First-principles data

the RPA on two polymorphs gives clinopyroxene MgGeO3 (space group C2/c) a correction by the RPA to the energy above the start of 0.0 meV per atom and an energy above the start by the RPA of 0.0 meV per atom. the RPA on two polymorphs predicts that defect chalcopyrite ZnAl2Se4 has a correction by the RPA to the energy above the start of 0.0 meV per atom and an energy above the start by the RPA of 0.0 meV per atom. the RPA on two polymorphs gives wurtzite MgSe (space group P63mc) a correction by the RPA to the energy above the start of 0.0 meV per atom, an energy above the start by the RPA of 0.0 meV per atom and a lowering by the RPA of the energy above the start of 0.0 meV per atom. the RPA on two polymorphs gives ScF3 (space group P6/mmm) a correction by the RPA to the energy above the start of 0.0 meV per atom, an energy above the start by the RPA of 0.0 meV per atom and a lowering by the RPA of the energy above the start of 0.0 meV per atom.